Computed values

crystal; space group; case; functional; remark; surface energy per unit area [J/m²]
(111)-oriented L12 Mn3Sb surface; Pm-3m; 8.7 Å thin film; hybrid DFT (HSE06); doubtful: it includes the strain energy of another functional's geometry; 1.46